Computed values

crystal	symmetry	functional	result
KCuSbBr6	#5	r2SCAN+rVV10	electron effective mass for density of states calculations 4.4 m_0; CB effective density of states at 300 K 2.3e+20 cm⁻³; gap to the next-higher conduction band in the same spin channel 2.49 eV; valence-band hole effective mass 2.4 m_0; valence-band density-of-states effective mass 2.6 m_0; NV (300 K) 1e+20 cm⁻³
C15H11Cl2N3O2S	#2	r2SCAN+rVV10	electron effective mass for density of states calculations 8.7 m_0; CB effective density of states at 300 K 6.4e+20 cm⁻³; energy separation between the two lowest conduction bands 0.01 eV; valence-band hole effective mass 15 m_0; valence-band density-of-states effective mass 8.2 m_0; NV (300 K) 5.9e+20 cm⁻³
LiFeBO3	P1	r2SCAN+U	electron effective mass for density of states calculations 0.59 m_0; CB effective density of states at 300 K 1.1e+19 cm⁻³; gap to the next-higher conduction band in the same spin channel 0.26 eV; energy offset to the CBM of the other spin channel 0.06 eV; valence-band density-of-states effective mass 28 m_0; NV (300 K) 3.7e+21 cm⁻³
CsRbMnF5	Pmmm	r2SCAN+U	electron effective mass for density of states calculations 19 m_0; CB effective density of states at 300 K 2.1e+21 cm⁻³; gap to the next-higher conduction band in the same spin channel 1.91 eV; valence-band hole effective mass 3.0 m_0; valence-band density-of-states effective mass 12 m_0; NV (300 K) 1.1e+21 cm⁻³
Hg2ZnS3	#156	r²SCAN	electron effective mass for density of states calculations 0.067 m_0; CB effective density of states at 300 K 4.3e+17 cm⁻³; energy separation between the two lowest conduction bands 1.98 eV; valence-band hole effective mass 0.73 m_0; valence-band density-of-states effective mass 1.6 m_0; NV (300 K) 5.1e+19 cm⁻³
pseudo-orthorhombic CAS2	-	r²SCAN	electron effective mass for density of states calculations 0.51 m_0; CB effective density of states at 300 K 9.1e+18 cm⁻³; energy separation between the two lowest conduction bands 1.45 eV; valence-band hole effective mass 5.7 m_0; valence-band density-of-states effective mass 5.4 m_0; NV (300 K) 3.2e+20 cm⁻³
SmSnF7	#14	r²SCAN	electron effective mass for density of states calculations 0.82 m_0; CB effective density of states at 300 K 1.9e+19 cm⁻³; energy separation between the two lowest conduction bands 0.56 eV; valence-band hole effective mass 27 m_0; valence-band density-of-states effective mass 19 m_0; NV (300 K) 2e+21 cm⁻³
C30H20Cl2	P-1	r2SCAN+rVV10	electron effective mass for density of states calculations 4.6 m_0; CB effective density of states at 300 K 2.4e+20 cm⁻³; energy separation between the two lowest conduction bands 0.80 eV; valence-band hole effective mass 3.9 m_0; valence-band density-of-states effective mass 4.8 m_0; NV (300 K) 2.7e+20 cm⁻³
CsMgAs	#129	r2SCAN+rVV10	electron effective mass for density of states calculations 0.52 m_0; CB effective density of states at 300 K 9.3e+18 cm⁻³; energy separation between the two lowest conduction bands 0.48 eV; valence-band hole effective mass 0.86 m_0; valence-band density-of-states effective mass 2.3 m_0; NV (300 K) 8.7e+19 cm⁻³
PdC10N2H10Cl2	#2	r2SCAN+rVV10	electron effective mass for density of states calculations 12 m_0; CB effective density of states at 300 K 1e+21 cm⁻³; energy separation between the two lowest conduction bands 0.18 eV; valence-band density-of-states effective mass 24 m_0; NV (300 K) 3e+21 cm⁻³; energy spacing of the two uppermost valence bands 0.07 eV
pyroxmangite (manganese metasilicate)	#2	r2SCAN+U	electron effective mass for density of states calculations 0.34 m_0; CB effective density of states at 300 K 4.9e+18 cm⁻³; gap to the next-higher conduction band in the same spin channel 0.58 eV; energy offset to the CBM of the other spin channel 0.03 eV; valence-band hole effective mass 8.7 m_0; valence-band density-of-states effective mass 5.4 m_0
NaYZn2F8	#97	r²SCAN	electron effective mass for density of states calculations 0.59 m_0; CB effective density of states at 300 K 1.1e+19 cm⁻³; energy separation between the two lowest conduction bands 2.37 eV; valence-band hole effective mass 3.6 m_0; valence-band density-of-states effective mass 11 m_0; NV (300 K) 9.1e+20 cm⁻³
FrCeAuS3	#63	r2SCAN+rVV10	electron effective mass for density of states calculations 34 m_0; CB effective density of states at 300 K 5e+21 cm⁻³; energy separation between the two lowest conduction bands 0.00 eV; valence-band hole effective mass 1.7 m_0; valence-band density-of-states effective mass 3.7 m_0; NV (300 K) 1.8e+20 cm⁻³
RbNa2MnCl6	#1	r2SCAN+U+rVV10	electron effective mass for density of states calculations 5.8 m_0; CB effective density of states at 300 K 3.5e+20 cm⁻³; gap to the next-higher conduction band in the same spin channel 4.76 eV; energy offset to the CBM of the other spin channel 2.74 eV; valence-band hole effective mass 11 m_0; valence-band density-of-states effective mass 5.4 m_0
Cd3Tl2Sb3	C2/m	r2SCAN+rVV10	electron effective mass for density of states calculations 0.25 m_0; CB effective density of states at 300 K 3.1e+18 cm⁻³; energy separation between the two lowest conduction bands 0.33 eV; valence-band hole effective mass 0.34 m_0; valence-band density-of-states effective mass 1.1 m_0; NV (300 K) 2.7e+19 cm⁻³
C2H6CoO6	P21/c	r2SCAN+U+rVV10	electron effective mass for density of states calculations 22 m_0; CB effective density of states at 300 K 2.6e+21 cm⁻³; gap to the next-higher conduction band in the same spin channel 0.28 eV; valence-band hole effective mass 36 m_0; valence-band density-of-states effective mass 14 m_0; NV (300 K) 1.4e+21 cm⁻³
CrVO3	P1	r2SCAN+U	electron effective mass for density of states calculations 11 m_0; CB effective density of states at 300 K 9.1e+20 cm⁻³; gap to the next-higher conduction band in the same spin channel 0.13 eV; valence-band hole effective mass 14 m_0; valence-band density-of-states effective mass 12 m_0; NV (300 K) 1e+21 cm⁻³
CaAgCu2F8	#82	r²SCAN	electron effective mass for density of states calculations 4.6 m_0; CB effective density of states at 300 K 2.5e+20 cm⁻³; gap to the next-higher conduction band in the same spin channel 2.14 eV; energy offset to the CBM of the other spin channel 1.26 eV; valence-band hole effective mass 44 m_0; valence-band density-of-states effective mass 29 m_0
C4H12AuN	P4/nmm	r2SCAN+rVV10	electron effective mass for density of states calculations 2.3 m_0; CB effective density of states at 300 K 8.9e+19 cm⁻³; energy separation between the two lowest conduction bands 0.00 eV; valence-band hole effective mass 2.1 m_0; valence-band density-of-states effective mass 2.2 m_0; NV (300 K) 8.1e+19 cm⁻³
C22H26CdN8O6	P-1	r2SCAN+rVV10	electron effective mass for density of states calculations 15 m_0; CB effective density of states at 300 K 1.4e+21 cm⁻³; energy separation between the two lowest conduction bands 0.01 eV; valence-band hole effective mass 11 m_0; valence-band density-of-states effective mass 10 m_0; NV (300 K) 7.9e+20 cm⁻³
Cs3KCr2O8	#164	r²SCAN	electron effective mass for density of states calculations 8.6 m_0; CB effective density of states at 300 K 6.4e+20 cm⁻³; energy separation between the two lowest conduction bands 0.03 eV; valence-band hole effective mass 7.9 m_0; valence-band density-of-states effective mass 10 m_0; NV (300 K) 7.9e+20 cm⁻³
YMo16O44	#1	r2SCAN+U	electron effective mass for density of states calculations 2.7 m_0; CB effective density of states at 300 K 1.1e+20 cm⁻³; gap to the next-higher conduction band in the same spin channel 0.04 eV; energy offset to the CBM of the other spin channel 0.07 eV; valence-band hole effective mass 5.7 m_0; valence-band density-of-states effective mass 3.5 m_0
Sr5Nb4O15	P-3m1	r²SCAN	electron effective mass for density of states calculations 1.4 m_0; CB effective density of states at 300 K 4.3e+19 cm⁻³; energy separation between the two lowest conduction bands 0.03 eV; valence-band hole effective mass 3.3 m_0; valence-band density-of-states effective mass 2.8 m_0; NV (300 K) 1.2e+20 cm⁻³
NaPbVO5	C2/c	r²SCAN	electron effective mass for density of states calculations 1.1 m_0; CB effective density of states at 300 K 2.7e+19 cm⁻³; energy separation between the two lowest conduction bands 1.90 eV; valence-band hole effective mass 3.0 m_0; valence-band density-of-states effective mass 3.2 m_0; NV (300 K) 1.4e+20 cm⁻³
TaNbV2O6	R3	r2SCAN+U	electron effective mass for density of states calculations 6.2 m_0; CB effective density of states at 300 K 3.8e+20 cm⁻³; gap to the next-higher conduction band in the same spin channel 0.37 eV; valence-band hole effective mass 3.5 m_0; valence-band density-of-states effective mass 5.5 m_0; NV (300 K) 3.3e+20 cm⁻³
Rb4K2Be2O5	#12	r²SCAN	electron effective mass for density of states calculations 0.42 m_0; CB effective density of states at 300 K 6.8e+18 cm⁻³; energy separation between the two lowest conduction bands 1.84 eV; valence-band hole effective mass 12 m_0; valence-band density-of-states effective mass 8.9 m_0; NV (300 K) 6.6e+20 cm⁻³
Na3LiPu2O6	#12	r²SCAN	electron effective mass for density of states calculations 12 m_0; CB effective density of states at 300 K 1.1e+21 cm⁻³; gap to the next-higher conduction band in the same spin channel 0.01 eV; valence-band hole effective mass 18 m_0; valence-band density-of-states effective mass 22 m_0; NV (300 K) 2.6e+21 cm⁻³
slaked lime-II	-	r²SCAN	electron effective mass for density of states calculations 0.49 m_0; CB effective density of states at 300 K 8.7e+18 cm⁻³; energy separation between the two lowest conduction bands 1.86 eV; valence-band hole effective mass 2.5 m_0; valence-band density-of-states effective mass 6.4 m_0; NV (300 K) 4e+20 cm⁻³
Na6VBr6Cl2	#225	r2SCAN+U+rVV10	electron effective mass for density of states calculations 2.5 m_0; CB effective density of states at 300 K 9.7e+19 cm⁻³; gap to the next-higher conduction band in the same spin channel 0.09 eV; valence-band hole effective mass 20 m_0; valence-band density-of-states effective mass 11 m_0; NV (300 K) 9e+20 cm⁻³
Ce2MnO4	#227	r2SCAN+U	electron effective mass for density of states calculations 0.55 m_0; CB effective density of states at 300 K 1e+19 cm⁻³; gap to the next-higher conduction band in the same spin channel 0.67 eV; valence-band hole effective mass 9.7 m_0; valence-band density-of-states effective mass 18 m_0; NV (300 K) 1.9e+21 cm⁻³
Pb3GaCl7	C2/m	r2SCAN+rVV10	electron effective mass for density of states calculations 1.4 m_0; CB effective density of states at 300 K 4.2e+19 cm⁻³; energy separation between the two lowest conduction bands 0.27 eV; valence-band hole effective mass 1.6 m_0; valence-band density-of-states effective mass 3.0 m_0; NV (300 K) 1.3e+20 cm⁻³
EuBr2·H2O	#62	r²SCAN	electron effective mass for density of states calculations 0.27 m_0; CB effective density of states at 300 K 3.4e+18 cm⁻³; gap to the next-higher conduction band in the same spin channel 0.00 eV; energy offset to the CBM of the other spin channel 0.31 eV; splitting between the top valence band and the next same-spin band 0.00 eV